Calculated properties

Within r²SCAN+rVV10, In$_{2}$PbSe$_{4}$ in Cccm is found to have a net magnetic moment of 0.00 μB/atom.

Within r²SCAN+D4, LaAcMo2N6 in Pmc21 is found to have a volume of 13.3 Å³/atom.